Computed values

We ran rigid-ion Morse (force field) on a (001) slab of Ba2MgO3 (C2/c) (18.7 Å film) and found that its γ_surf is 0.91 J/m². When CsKMg2Sb2 (P4mm) is calculated with HSE06, the harmonic mean of the directional hole effective masses is 0.489 m_0, the Hill-averaged shear modulus G_H is 11.86 GPa, the aggregate Young's modulus Y (VRH) is 29.07 GPa, the second-order elastic constant C11 is 50.80 GPa, the second-order elastic constant C12 is 6.35 GPa and the second-order elastic constant C13 is 10.16 GPa. We ran sX-LDA on gallium at the germanium position in SrGeBr4 (C2) (1 in 6) and found that its computed largest energy gap near the Fermi level is 1.369 eV, its computed occupied-unoccupied gap is 1.144 eV, its net magnetic moment of the simulation cell (spin only) is 1 Bohr magnetons and its largest on-site spin moment is 0.396 Bohr magnetons. We ran GFN1-xTB (tight binding) on ordered InP0.8Sb0.2 (I-4) and found that its cell volume per atom is 27.8 Å^3/atom. We ran r2SCAN+rVV10 on Sc2Mn3Cd4 (Fmmm) and found that its cell volume per atom is 19.1 Å^3/atom. When a (110) slab of Tl2Pb2Se3 (C2/m) (8.2 Å film) is calculated with GAM, the computed electronic band gap is 1.26 eV. We ran HSE06 on indium at the lead position in PbB4O7 (Pmn21) (1 in 4) and found that its computed largest energy gap near the Fermi level is 1.911 eV, its computed occupied-unoccupied gap is 1.372 eV, its net magnetic moment of the simulation cell (spin only) is 1 Bohr magnetons and its largest on-site spin moment is 0.288 Bohr magnetons. We ran r2SCAN on the (110) surface of LiGaO2 (I-42d) (4.7 Å film) and found that its electron affinity χ is 3.04 eV. We ran HSE06 on a (100) slab of tetragonal BaO2 (I4/mmm) (20.8 Å film) and found that its valence band maximum below the vacuum level is 4.26 eV. When B substituting for Si in Mg2SiO4 (Cmc21) (1 in 6) is calculated with LMBJ, the net magnetic moment of the simulation cell (spin only) is 1 Bohr magnetons and the largest on-site spin moment is 0.715 Bohr magnetons. We ran r2SCAN on a (10-11) slab of α-Ti (11.0 Å film) and found that its DOS near E_F (about ±0.2 eV) is 1.550 states/eV per atom. We ran TASK on LaCuSO (R3m) and found that its median photon energy of the optical transitions is 7.236 eV. We ran r2SCAN on Ca2SnBi4 (I4/mmm) and found that its DOS near E_F (about ±0.4 eV) is 0.441 states/eV per atom. We ran PBEsol+DMFT on a (001) slab of LaNiSnSi (Cmcm) (4.3 Å film) and found that its largest paramagnetic-state d-shell local moment at long times is 0.107 Bohr magnetons, its max. instantaneous d moment is 0.993 Bohr magnetons and its quasiparticle mass enhancement factor m*/m_b is 1.101. We ran LDA on a (10-10) slab of ordered Ba0.5Sr0.5 (P-3m1) (7.4 Å film) (remark: doubtful: it includes the strain energy of another functional's geometry) and found that its γ_surf is 0.38 J/m². When a neutral iron-on-tantalum antisite defect in TaRuFeAl (F-43m) (32-atom cell) is calculated with r2SCAN+rVV10 (remark: doubtful: the moment doesn't fit the electron count, so bands are partly filled on this k-mesh), the net magnetic moment of the simulation cell (spin only) is 3.222 Bohr magnetons and the largest on-site spin moment is 3.018 Bohr magnetons. We ran PBEsol on zinc at the silver position in AgAuS2 (P-1) (1 in 9) and found that its substitutional energy is -0.56 eV. When the (10-10) surface of ScRuSi (P-62m) (11.9 Å film) is calculated with PET-MAD-S 1.6 (machine-learned potential), the γ_surf is 2.29 J/m². We ran r2SCAN+rVV10 on a (11-20) slab of hexagonal CsVCl3 (P63/mmc) (10.8 Å film) (remark: not the ground state) and found that its valence band maximum below the vacuum level is 3.58 eV. We ran r2SCAN+D3(BJ)-ATM on gold at the copper position in Cu2ZnSiSe4 (Pmn21) (1 in 8) and found that its substitutional energy is 0.87 eV. When antimony at the silicon position (site 4 of 4) in SiO2 (C2) (25% Sb) is calculated with HSE06, the computed largest energy gap near the Fermi level is 3.145 eV, the computed occupied-unoccupied gap is 1.833 eV, the net magnetic moment of the simulation cell (spin only) is 1 Bohr magnetons and the largest on-site spin moment is 0.379 Bohr magnetons. Measurements on undoped SiO2 (phase not stated) find a band gap of 9.0 eV (indirect). When arsenic at the carbon position (site 2 of 2) in 4H-SiC (P63mc) (6.25% As) is calculated with r2SCAN, the lattice parameter a is 3.123 Å, the c lattice constant is 10.24 Å, the ⟨d⟩ from the doped site to its 4 NNs is 2.222 Å and the relative change in volume per atom is 4.712 %. We ran HSE06 on gold at the cobalt position in Ru6CoAg (P4/mmm) (1 in 4) and found that its DOS near E_F (about ±0.4 eV) is 0.862 states/eV per atom. We ran SCAN+rVV10 on chromium at the vanadium position in tetragonal scheelite BiVO4 (1 in 4) (remark: doubtful: it includes the strain energy of another functional's geometry) and found that its substitutional energy is 2.98 eV.